First-principles data

At the PBEsol level, half-Heusler YPtBi (uniaxial [001] strain of +1.6%, laterally clamped) shows an average nearest-neighbor distance ⟨d_NN⟩ of 2.894 angstrom, a min. Pt–1NN distance of 2.894 angstrom and a longest Pt–X distance (X = first-shell neighbor) of 2.894 angstrom.